DFT results

Within HSE06, a neutral La-site vacancy in SrLa2RuO6 in R-3 (supercell size: 30 atoms) is found to have a calculated width of the largest electronic gap close to E_F of 2.321 eV, a calculated E_gap (HOMO-LUMO) of 2.321 eV, a total magnetic moment per cell of 9 Bohr magnetons and a max. atomic spin moment m_s of 1.869 Bohr magnetons.
Measurements on undoped MgSiP2 (chalcopyrite, I-42d) find a band gap of 2.03 eV. Within r2SCAN+rVV10, Hf substituting for Mg in chalcopyrite MgSiP2 in I-42d (1-in-10 replacement) is found to have a calculated width of the largest electronic gap close to E_F of 1.284 eV and a calculated E_gap (HOMO-LUMO) of 0.000 eV.
I substituting for Se (next to 2 Mg) in BaCa2MgSe4 in Cmcm (12.5% I) was studied in HSE12, where its calculated width of the largest electronic gap close to E_F equals 2.559 eV, its calculated E_gap (HOMO-LUMO) equals 0.234 eV, its total magnetic moment per cell equals 0.999 Bohr magnetons and its max. atomic spin moment m_s equals 0.068 Bohr magnetons.
P substituting for S (next to 2 Ac, 1 La and 3 Rb) in Rb2AcLaS4 in P2/m (1-in-16 replacement) was studied in HSE06, where its calculated width of the largest electronic gap close to E_F equals 1.577 eV, its calculated E_gap (HOMO-LUMO) equals 1.232 eV, its total magnetic moment per cell equals 1 Bohr magnetons and its max. atomic spin moment m_s equals 0.642 Bohr magnetons.
BeSnPAs in Cc was studied in SCAN+rVV10, where its calculated width of the largest electronic gap close to E_F equals 0.946 eV and its calculated E_gap (HOMO-LUMO) equals 0.946 eV.
Li substituting for Pb in PbBiO2F in P2_1/m (1-in-6 replacement) was studied in LDA, where its calculated width of the largest electronic gap close to E_F equals 2.189 eV and its calculated E_gap (HOMO-LUMO) equals 0.000 eV.
Within PBEsol, a neutral F-site vacancy (next to 1 Ca, 8 F, 2 La and 1 Na) in NaCaLaF6 in P3 (supercell size: 27 atoms) is found to have a calculated width of the largest electronic gap close to E_F of 5.376 eV and a calculated E_gap (HOMO-LUMO) of 0.819 eV.
A neutral Sn-site vacancy in Ca2SnGeSe4 in P2/m (supercell size: 32 atoms) was studied in PBEsol0, where its calculated width of the largest electronic gap close to E_F equals 1.501 eV and its calculated E_gap (HOMO-LUMO) equals 1.074 eV.
Zn8BS9 in R3m (two solute atoms far from each other) was studied in r2SCAN-L, where its calculated width of the largest electronic gap close to E_F equals 2.386 eV and its calculated E_gap (HOMO-LUMO) equals 0.000 eV.
Hg substituting for Zn in MgCdZn2Te4 in Amm2 (1 in 8) was studied in HSE06, where its calculated width of the largest electronic gap close to E_F equals 1.883 eV and its calculated E_gap (HOMO-LUMO) equals 1.883 eV.
A neutral O-site vacancy in Ba2LaFeO6 in Fm-3m (supercell size: 30 atoms) was studied in HSE06 (remark: not the ground state), where its calculated width of the largest electronic gap close to E_F equals 1.013 eV, its calculated E_gap (HOMO-LUMO) equals 0.000 eV, its total magnetic moment per cell equals 9 Bohr magnetons and its max. atomic spin moment m_s equals 3.410 Bohr magnetons.
P substituting for O (site 6 of 7) in PbZr3O7 in P21/m (1 in 28) was studied in HSE06, where its calculated width of the largest electronic gap close to E_F equals 1.875 eV, its calculated E_gap (HOMO-LUMO) equals 1.763 eV, its total magnetic moment per cell equals 1 Bohr magnetons and its max. atomic spin moment m_s equals 0.430 Bohr magnetons.
Pb substituting for Ga (site 3 of 6) in Ga6AlP3As4 in Cm (1-in-18 replacement) was studied in LDA, where its calculated width of the largest electronic gap close to E_F equals 0.517 eV and its calculated E_gap (HOMO-LUMO) equals 0.000 eV.
Within HSE06, CdZnS2 in Cm is found to have a calculated width of the largest electronic gap close to E_F of 2.546 eV and a calculated E_gap (HOMO-LUMO) of 2.546 eV.
Within HSE06, MgCd2Zn3S6 in P3m1 is found to have a calculated width of the largest electronic gap close to E_F of 2.580 eV and a calculated E_gap (HOMO-LUMO) of 2.580 eV.
Lu substituting for Ca in SrCaGe in F-43m (1-in-8 replacement) was studied in PBEsol (remark: doubtful: the moment doesn't fit the electron count, so bands are partly filled on this k-mesh), where its calculated width of the largest electronic gap close to E_F equals 0.258 eV and its calculated E_gap (HOMO-LUMO) equals 0.000 eV.